Simulation summary

* NiNb$_2$Si$_2$ in Immm: GGA-PBEsol average volume per atom 14.0 Å^3/atom
* YSi2 in P6/mmm, +1.2% shear strain between [0001] and [1-100]: GGA-PBEsol (remark: without LO-TO splitting) top zone-centre optical mode 416 cm-1
* Ba3V2O8 in R-3m, +0.75% uniaxial strain along [1-100]: r²SCAN mean lateral strain ε$_{lat}$ -0.213 %
* antiperovskite Co$_4$N, under uniaxial strain of +2% in the [111] direction, other dimensions fixed: r²SCAN lowest optical phonon frequency at Γ (imaginary shown as negative) 127.2 cm-1